Computed values

Formula; Case; Method; Lowest Γ-point phonon frequency excluding acoustic modes (imaginary reported as negative) [1/cm]
SnSe2; sheet; r2SCAN meta-GGA; 112.1